Computed values

interstitial Se inside the layer in free-standing monolayer WSe2 (2H) under 4% biaxial tension / dielectric-dependent range-separated hybrid r²SCAN / lowest-energy charge state for a mid-gap Fermi level: 0.00 e / most positive stable charge state: 1 e / most negative thermodynamically stable charge: -1 e
an adatom of S on free-standing monolayer 2H-WS2 / rev-vdW-DF2 / lowest-energy charge state for a mid-gap Fermi level: 0.00 e
Pt vacancy in freestanding monolayer 1T-PtSe2 / dielectric-dependent range-separated hybrid r²SCAN / lowest-energy charge state for a mid-gap Fermi level: 0.00 e / most positive stable charge state: 1 e / most negative thermodynamically stable charge: -1 e
CH on Se's site in free-standing monolayer 2H-MoSe2 / r²SCAN+rVV10 / lowest-energy charge state for a mid-gap Fermi level: -1 e
C on B's site beside P on N's site in free-standing monolayer h-BN / dielectric-dependent range-separated hybrid r²SCAN / lowest-energy charge state for a mid-gap Fermi level: 0.00 e / most positive stable charge state: 1 e / most negative thermodynamically stable charge: -1 e
iridium atom replacing molybdenum in a free-standing 2H-MoTe2 monolayer / rev-vdW-DF2 / lowest-energy charge state for a mid-gap Fermi level: 0.00 e
N_Se in free-standing puckered monolayer SnSe / DFT-HSE06 / lowest-energy charge state for a mid-gap Fermi level: -1 e / most positive stable charge state: 1 e / most negative thermodynamically stable charge: -1 e
V_Te in free-standing monolayer 2H-WTe2 / r²SCAN+rVV10 / lowest-energy charge state for a mid-gap Fermi level: 0.00 e
Cl at the S position paired with a vacancy of S across the layer in a free-standing 2H-MoS2 monolayer / dielectric-dependent range-separated hybrid r²SCAN / lowest-energy charge state for a mid-gap Fermi level: 0.00 e / most positive stable charge state: 1 e / most negative thermodynamically stable charge: -1 e
Rh on Pd's site in free-standing monolayer PdSe2 (pentagonal) / rev-vdW-DF2 / lowest-energy charge state for a mid-gap Fermi level: 0.00 e
P_S point defect in 1L Janus MoSSe (2H), free-standing / r²SCAN+rVV10 / lowest-energy charge state for a mid-gap Fermi level: -1 e
P_S in free-standing puckered monolayer SnS / DFT-HSE06 / lowest-energy charge state for a mid-gap Fermi level: -1 e / most positive stable charge state: 1 e / most negative thermodynamically stable charge: -1 e
interstitial Ti inside the layer in free-standing monolayer InSe / dielectric-dependent range-separated hybrid r²SCAN / lowest-energy charge state for a mid-gap Fermi level: 1 e / most positive stable charge state: 2 e / most negative thermodynamically stable charge: -1 e
an adatom of H on free-standing monolayer 1T-HfSe2 / dielectric-dependent range-separated hybrid r²SCAN / lowest-energy charge state for a mid-gap Fermi level: 1 e / most positive stable charge state: 1 e / most negative thermodynamically stable charge: -1 e
Si substituting for Mo in free-standing monolayer MoSi2N4 / dielectric-dependent range-separated hybrid r²SCAN / lowest-energy charge state for a mid-gap Fermi level: -1 e / most positive stable charge state: 1 e / most negative thermodynamically stable charge: -2 e
F adatom on free-standing monolayer SnO / dielectric-dependent range-separated hybrid r²SCAN / lowest-energy charge state for a mid-gap Fermi level: -1 e / most positive stable charge state: 1 e / most negative thermodynamically stable charge: -1 e
an adatom of Al on free-standing monolayer GaS / rev-vdW-DF2 / lowest-energy charge state for a mid-gap Fermi level: 1 e
free-standing monolayer phosphorene with an F adatom / rev-vdW-DF2 / lowest-energy charge state for a mid-gap Fermi level: 0.00 e
C substituting for Sn in free-standing monolayer 1T-SnS2 / rev-vdW-DF2 (remark: a further charge may be stable) / lowest-energy charge state for a mid-gap Fermi level: 0.00 e
Br substituting for S in free-standing monolayer 1T-HfS2 / DFT-HSE06 / lowest-energy charge state for a mid-gap Fermi level: 1 e / most positive stable charge state: 1 e / most negative thermodynamically stable charge: 0.00 e
Ti adatom defect on a suspended 1T-PtS2 monolayer / DFT-HSE06 / lowest-energy charge state for a mid-gap Fermi level: 0.00 e / most positive stable charge state: 2 e / most negative thermodynamically stable charge: -1 e